{"compound": "aqueous conversion of [Ir(C6H5N3)(OH)(H2O)4]²⁺ (octahedral, singlet, ligand bound by 1 ring N, protonated at ring N) to [Ir(C6H4N3)(H2O)5]²⁺ (octahedral, singlet, ligand bound by 1 ring N)", "system": "balanced by liquid water; ligand, in any protonation state: benzotriazole", "method": "LC-ωPBE-D3(BJ)/SMD//B3LYP-D4 with no outer waters", "remark": "not checked against measurements", "standard Gibbs energy change at 25 °C [kJ/mol]": 8.8}
{"compound": "aqueous conversion of [Ca(SO4)(OH)(H2O)5]⁻ (distorted pentagonal bipyramidal, singlet, ligand bound by 1 sulfuryl O) to [Ca(SO4)(OH)(H2O)6]⁻ (dodecahedral, singlet, ligand bound by 1 sulfuryl O)", "system": "balanced by liquid water; ligand, in any protonation state: sulfate", "method": "PBE0-D3(BJ)/SMD//B3LYP-D4 with no outer waters", "remark": "not checked against measurements", "standard Gibbs energy change at 25 °C [kJ/mol]": 12.0}